First-principles data

r²SCAN+rVV10 run on clean Ru(10-10) surface after uptake of 1.1 N atoms/nm², 0.92 nm² slab cell (remark: from a provisional projection; r2SCAN+rVV10's magnetism here may be an artefact) finished: N-Ru ICOHP (avg.), added N attached to 3 Ru = -4.97 eV, ICOBI-derived mean bond order of N–Ru bonds formed by added N having 3 Ru in the first coordination shell = 0.76